Simulation summary

- Pt3RhNi2 (P4/mmm, no. 123): r2SCAN with spin–orbit coupling orbital moments (spins along c, Ni) 0.056 μB, orbital moments (spins along c, Rh) 0.060 μB, orbital moments (spins along [110], Ni) 0.020 μB, orbital moments (spins along [110], Rh) 0.039 μB
- Fe9Nb2Sc (R-3m, no. 166): r2SCAN with spin–orbit coupling magnetic anisotropy constant 0.43 MJ/m³, magnetic anisotropy energy 0.049 meV per magnetic atom, magnetic anisotropy field 0.83 T, magnetic hardness parameter 0.57, bound on the energy product 336 kJ/m³
- AuAsO4 (C2/c, no. 15), tungsten replacing arsenic: HSE06 hybrid DFT transition level above valence band (0/-1) 2.92 eV, transition level below conduction band (0/-1) 0.80 eV
- ZrCoZn2 (Cmcm): r2SCAN meta-GGA Curie Weiss temperature 186 K, magnon bandwidth 220 meV